DFT results

formula	symmetry	case	theory	remark	result
dicesium trisulfide(100) slab	No. 36	15.7-Å-thick slab	GGA-PBE	-	electron affinity 2.8 eV
RuCoGeSi	P21	(100) surface, 13.9 Å film	r²SCAN	doubtful	work function 4.4 eV
MgZn5O6(100) slab	No. 5	4.8-Å-thick slab	GGA-PBEsol	-	surface energy 1.1 J/m2
Hf4Ni4PbSi3	No. 215	neutral Ni-on-Hf antisite (site 2 of 2), 24-site supercell, all Δμ = 0 relative to the elemental phases	GGA-PBEsol	-	defect formation energy 3.9 eV
rutile molybdenum dioxide(001) slab	No. 136	7.9-Å-thick slab	GGA-PBEsol	doubtful: the cells may differ in a second way, such as a distortion that only some of them made, so their differences needn't come from the stated change	surface energy 1.3 J/m2
TiTaRu2	No. 123	-	LDA	-	density of states within about 0.2 eV of the Fermi level 0.787 states/eV per atom; mean Fermi velocity 3.443 10⁵ m/s
MnFeAuAl	F-43m	neutral Au-on-Mn antisite, 32-atom cell	GGA-PBEsol	-	mean outward shift of the defect site's first shell of neighbours 0.054 Å; largest shift of a host atom 0.100 Å
hcp silver(0001) slab	No. 194	9.7-Å-thick slab	GGA-PBE	-	mean distance to the nearest neighbour 2.917 Å; distance between the film's outermost nuclei 7.128 Å; shortest distance between two atoms 2.910 Å